DFT results

| crystal | system | theory | result |
|---|---|---|---|
| third intermediate in the aqueous oxidation of the Si-H bond of Si(NH2)3-H (a cluster model of hydrogen-rich nitride or polysilazane) by H2O2 | 3 further explicit waters, etchant at 1 mol/L, multistep oxidation; at this point: adduct | ωB97M-V/SMD//B3LYP-D4 | Wiberg bond index of the Si–H bond to the leaving group 0.78; IAO atomic charge at the Si centre 1.48 e; IAO partial charge of the leaving hydrogen atom -0.28 e |
| second transition state in the aqueous cleavage of the Si-H bond of Si(OSiH3)2(SiH3)-H (a cluster model of silicon's native oxide) by water | 3 further explicit waters, in pure water, associative path; at this point: Si-H breaks and 2 H transfers | ωB97M-V/SMD//B3LYP-D4 | Wiberg bond index of the Si–H bond to the leaving group 0.45; IAO atomic charge at the Si centre 1.35 e; IAO partial charge of the leaving hydrogen atom -0.32 e |
| intermediate in the aqueous cleavage of the Si-H bond of SiH(SiH3)2-H (a cluster model of silicon) by HF2⁻ | 4 further explicit waters, etchant at 1 mol/L, associative path; at this point: adduct | ωB97M-V/SMD//B3LYP-D4 | Wiberg bond index of the Si–H bond to the leaving group 0.78; IAO atomic charge at the Si centre 0.39 e; IAO partial charge of the leaving hydrogen atom -0.27 e; WBI of the newly formed Si–F bond 0.24 |
| intermediate in the aqueous cleavage of the Si-H bond of Si(SiH3)2(OH)-H (a cluster model of silicon) by water | 3 further explicit waters, in pure water, associative path; at this point: adduct | ωB97M-V/SMD//B3LYP-D4 | Wiberg bond index of the Si–H bond to the leaving group 0.75; IAO atomic charge at the Si centre 0.79 e; IAO partial charge of the leaving hydrogen atom -0.28 e |
| first transition state in the aqueous oxidation of the Si-H bond of Si(OH)3-H by H2O2 | 3 further explicit waters, etchant at 1 mol/L, multistep oxidation; at this point: Si-O forms and H transfer | ωB97M-V/SMD//B3LYP-D4 | Wiberg bond index of the Si–H bond to the leaving group 0.79; IAO atomic charge at the Si centre 1.64 e; IAO partial charge of the leaving hydrogen atom -0.26 e; forming-bond Si–O Wiberg index 0.38 |
| second transition state in the aqueous cleavage of the Si-H bond of Si(GeH3)2F-H (a cluster model of SiGe) by OH⁻ | 3 further explicit waters, etchant at 1 mol/L, associative path; at this point: Si-H breaks and 2 H transfers | ωB97M-V/SMD//B3LYP-D4 | Wiberg bond index of the Si–H bond to the leaving group 0.22; IAO atomic charge at the Si centre 1.11 e; IAO partial charge of the leaving hydrogen atom -0.30 e |
| second transition state in the aqueous cleavage of the Si-H bond of Si(SiH3)F2-H (a cluster model of silicon) by HF | 3 further explicit waters, etchant at 1 mol/L, associative path; at this point: Si-H breaks and H transfer | ωB97M-V/SMD//B3LYP-D4 | Wiberg bond index of the Si–H bond to the leaving group 0.33; IAO atomic charge at the Si centre 1.55 e; IAO partial charge of the leaving hydrogen atom -0.27 e |
| SiH₂F-H(aq) | before any attack on the bond shown by the dash | ωB97M-V/SMD//B3LYP-D4 | Wiberg bond index of the Si–H bond to the leaving group 0.92; IAO atomic charge at the Si centre 1.12 e; IAO partial charge of the leaving hydrogen atom -0.17 e; highest occupied orbital eigenvalue ε_H -11.943 eV; orbital energy of the possibly diffuse LUMO 1.063 eV |
| second transition state in the aqueous cleavage of the Si-H bond of Si(OH)F2-H by OH⁻ | 3 further explicit waters, etchant at 1 mol/L, associative path; at this point: Si-H breaks | ωB97M-V/SMD//B3LYP-D4 | Wiberg bond index of the Si–H bond to the leaving group 0.15; IAO atomic charge at the Si centre 1.97 e; IAO partial charge of the leaving hydrogen atom -0.45 e |
| first transition state in the aqueous oxidation of the Si-H bond of SiH(GeH3)F-H (a cluster model of SiGe) by H2O2 | 3 further explicit waters, etchant at 1 mol/L, multistep oxidation; at this point: Si-O forms and H transfer | ωB97M-V/SMD//B3LYP-D4 | Wiberg bond index of the Si–H bond to the leaving group 0.90; IAO atomic charge at the Si centre 0.94 e; IAO partial charge of the leaving hydrogen atom -0.20 e; forming-bond Si–O Wiberg index 0.36 |
| the intermediate in the aqueous cleavage of the Si-H bond of Si(SiH3)(PH2)(OH)-H (a cluster model of silicon with phosphorus) by water | 3 further explicit waters, in pure water, associative path; at this point: adduct | ωB97M-V/SMD//B3LYP-D4 | Wiberg bond index of the Si–H bond to the leaving group 0.86; IAO atomic charge at the Si centre 1.01 e; IAO partial charge of the leaving hydrogen atom -0.20 e |
| the intermediate in the aqueous cleavage of the Si-H bond of Si(SiH3)3-H (a cluster model of silicon) by H2F3⁻ | 3 further explicit waters, etchant at 1 mol/L, associative path; at this point: adduct | ωB97M-V/SMD//B3LYP-D4 | Wiberg bond index of the Si–H bond to the leaving group 0.91; IAO atomic charge at the Si centre 0.32 e; IAO partial charge of the leaving hydrogen atom -0.14 e; WBI of the newly formed Si–F bond 0.24 |
| second transition state in the aqueous oxidation of the Si-H bond of Si(SiH3)2F-H (a cluster model of silicon) by peracetic acid | 3 further explicit waters, etchant at 1 mol/L, multistep oxidation; at this point: H-O forms, Si-H breaks, O-O breaks and H transfer | ωB97M-V/SMD//B3LYP-D4 | Wiberg bond index of the Si–H bond to the leaving group 0.59; IAO atomic charge at the Si centre 0.87 e; IAO partial charge of the leaving hydrogen atom -0.18 e |
| the first transition state in the aqueous oxidation of the Si-H bond of Si(GeH3)2(SiH3)-H (a cluster model of SiGe) by H2O2 | 3 further explicit waters, etchant at 1 mol/L, multistep oxidation; at this point: Si-O forms and 2 H transfers | ωB97M-V/SMD//B3LYP-D4 | Wiberg bond index of the Si–H bond to the leaving group 0.90; IAO atomic charge at the Si centre 0.37 e; IAO partial charge of the leaving hydrogen atom -0.15 e; forming-bond Si–O Wiberg index 0.32 |
| second transition state in the aqueous cleavage of the Si-H bond of Si(SiH3)(NH2)(OH)-H (a cluster model of silicon with nitrogen) by HF | 3 further explicit waters, etchant at 1 mol/L, associative path; at this point: Si-H breaks and 3 H transfers | ωB97M-V/SMD//B3LYP-D4 | Wiberg bond index of the Si–H bond to the leaving group 0.42; IAO atomic charge at the Si centre 1.42 e; IAO partial charge of the leaving hydrogen atom -0.29 e |
| intermediate in the aqueous cleavage of the Si-H bond of Si(GeH3)2(SiH3)-H (a cluster model of SiGe) by HF2⁻ | 3 further explicit waters, etchant at 1 mol/L, associative path; at this point: adduct | ωB97M-V/SMD//B3LYP-D4 | Wiberg bond index of the Si–H bond to the leaving group 0.91; IAO atomic charge at the Si centre 0.46 e; IAO partial charge of the leaving hydrogen atom -0.15 e; WBI of the newly formed Si–F bond 0.30 |